Calculated properties

- MgO$_{15}$V$_6$ [Cm]: r²SCAN shortest V–O distance 1.56 Å, shortest Mg–O distance 1.95 Å
- hexagonal perovskite Ba$_3$Ir$_2$NiO$_9$: r²SCAN shortest Ir–O distance 1.94 Å, shortest Ni–O distance 2.05 Å, shortest Ba–O distance 2.88 Å
- BrClTi [Pmn2$_1$]: r²SCAN+U+rVV10 shortest Ti–Cl distance 2.56 Å, shortest Ti–Br distance 2.70 Å
- metatelluric acid [P2$_1$/c]: r²SCAN+rVV10 shortest H–O distance 0.98 Å, shortest Te–O distance 1.91 Å
- Ba$_2$PtSi [R3m]: r²SCAN+rVV10 shortest Pt–Si distance 2.50 Å, shortest Ba–Pt distance 3.31 Å, shortest Ba–Si distance 3.31 Å
- beta-germanium disulphide: r²SCAN+rVV10 shortest Ge–S distance 2.21 Å
- spinel MnSc$_2$Se$_4$: r²SCAN shortest Mn–Se distance 2.53 Å, shortest Sc–Se distance 2.71 Å
- CuPS$_3$ [R$\bar{3}$]: r²SCAN+rVV10 shortest P–S distance 2.03 Å, shortest Cu–S distance 2.49 Å